Calculated properties

Task: estimate the band alignment in G0W0 (on r2SCAN's bands) result for a Cr₂Sn₃O₂₂P₄(001) slab in P-1, No. 2.
Answer: G0W0 ionization potential 10.07 eV and electron affinity χ of the lowest-energy surface from G_0W_0 5.34 eV

Q: What does r2SCAN+rVV10 give for AlKTe₂ in R3, No. 146?
A: The total magnetic moment per atom is 0.0 μB/atom.

Task: estimate the DFT (r2SCAN) result for Au₃Er in Pmmn, No. 59.
Answer: average volume per atom 19 Å3/atom

Task: estimate the DFT (r2SCAN) result for NbAlN₂ in P6₃/mmc, No. 194.
Answer: ρ 6.50 g/cm³, formation energy ΔEcp relative to the most competing phases 89 meV/atom and cohesive energy Ec 6.30 eV atom⁻¹

Q: What does DFT (r2SCAN) give for Au₄Ge₃P₅ in Pc, No. 7?
A: The ρ is 8.16 g/cm³, the formation energy ΔEcp relative to the most competing phases is 16 meV/atom, the cohesive energy Ec is 3.68 eV atom⁻¹ and the D(EF) is 0.17 per eV per atom.

Q: What does DFT (r2SCAN) give for a ReNb₁₃TiB₃₀(10-10) slab in P-6m2, No. 187?
A: The γ_surf is 2.6 J/m^2.

Q: What does DFT (r2SCAN) give for Ni₂CoSi₆ in Immm, No. 71?
A: The total magnetic moment per atom is 0.0 μB/atom.

Task: estimate the DFT (r2SCAN) result for an Ag₃Pd(213) slab in I4/mmm, No. 139.
Answer: work function 4.4 eV

Q: What does the study of a defect (r2SCAN, against HSE06's band edges) give for a Hᵢ center in Y₃O₄F in Cmc2₁, No. 36?
A: The defect formation energy for a midgap Fermi level, minimized over the allowed atomic chemical potentials is 0.42 eV.

Task: estimate the DFT (r2SCAN) result for a GdLiRb₂H₆(111) slab in Fm-3m, No. 225.
Answer: γ_surf 0.3 J/m^2

Q: What does DFT-PBEsol give for Ti₅KO₄Te₂ in P4/mmm, No. 123?
A: The B0 is 72 GPa.

Q: What does r2SCAN+D4 give for Hf₃TeS in P4/nmm, No. 129?
A: The average volume per atom is 22 Å3/atom.

Q: What does DFT (r2SCAN) give for the (100) surface of Hf2Se3 in Fddd?
A: The γ_surf is 0.5 J/m^2.

Task: estimate the DFT (r2SCAN) result for RbMgBO3 in P21/c.
Answer: total magnetic moment per atom 0.0 μB/atom

Task: estimate the DFT (r2SCAN) result for NbNaN₂ in P3₁21, No. 152.
Answer: ρ 3.81 g/cm³ and cohesive energy Ec 5.18 eV atom⁻¹

Q: What does DFT (r2SCAN) give for Cu₆Ni₈Co in P-3m1, No. 164 (remark: the magnetic order is undecided)?
A: The largest atomic magnetic moment is 1.99 μB, the μ_0M_s is 0.55 T, the abs(P(EF)) is 64 % and the min(E_non-FM) − EFM is 0.0 meV per magnetic atom.

Task: estimate the hybrid DFT (HSE06) result for MoCu₃AsSe₃ in R3m, No. 160.
Answer: calculated minimum direct band gap 1.74 eV and calculated band gap with SOC 1.24 eV

Q: What does DD-r2SCANH with spin-orbit coupling give for VUCuO₆ in P2₁/c, No. 14?
A: The DD-r2SCANH minimum direct gap minus fundamental gap is 0.00 eV.

Q: What does DFT (r2SCAN) give for VIn₂KN₄ in P3₁21, No. 152?
A: The total magnetic moment per atom is 0.0 μB/atom.

Q: What does DFT (r2SCAN) give for a La₆SiTe₅(01-14) slab in P-3m1, No. 164 (remark: on (01−14), next to La)?
A: The Ea(H₂(g) dissociative adsorption, r2SCAN) is 0.13 eV, the r2SCAN activation energy for dissociation of adsorbed H₂ is 0.27 eV and the H₂ dissociation TS energy (r2SCAN) is 0.13 eV.

In the lab, Al2MgO4 (Fd-3m) shows a density of 3.58 g/cm³ (293 K).
Task: estimate the r2SCAN+U result for inverse spinel Al₂MgO₄ in P4₁22, No. 91.
Answer: ρ 3.64 g/cm³

Q: What does r2SCAN+rVV10 give for Ca₄GeSeS₄ in P2₁/m, No. 11?
A: The average volume per atom is 23 Å3/atom.

Task: estimate the DFT (r2SCAN) result for IrTh₄CsSi₁₁ in P-6m2, No. 187.
Answer: total magnetic moment per atom 0.0 μB/atom

Task: estimate the DFT (r2SCAN) result for Pt₄Fe₂Cr in I4/mmm, No. 139.
Answer: E_form -0.3 eV atom⁻¹

Task: estimate the DFT (r2SCAN) result for Re5B6 in P63/mmc.
Answer: shear modulus 260 GPa and tensile modulus 630 GPa

Task: estimate the r2SCAN+rVV10 result for HfAg₂Cl₆ in P-31m, No. 162.
Answer: total magnetic moment per atom 0.0 μB/atom

Q: What does r2SCAN+rVV10 give for VAl₂Te₄ in P-3m1, No. 164?
A: The shear modulus is 17 GPa and the tensile modulus is 44 GPa.

Task: estimate the DFT (r2SCAN) result for a Zn₂CuNi₁₂V(101) slab in P4/mmm, No. 123.
Answer: γ_surf 2.1 J/m^2

Q: What does hybrid DFT (HSE06) give for AlLaSrBaS₅ in Ima2, No. 46?
A: The E_form is -2.1 eV atom⁻¹.

Task: estimate the DFT (LDA) result for RuZn in P4/nmm.
Answer: E_form -0.1 eV atom⁻¹

Task: estimate the DFT (r2SCAN) result for TaNbN2 in P-6m2.
Answer: ρ 11.79 g/cm³, formation energy ΔEcp relative to the most competing phases 72 meV/atom, cohesive energy Ec 7.27 eV atom⁻¹ and D(EF) 0.16 per eV per atom

Task: estimate the DFT (r2SCAN) result for BeCo₂Si in Fm-3m, No. 225.
Answer: E_form -0.5 eV atom⁻¹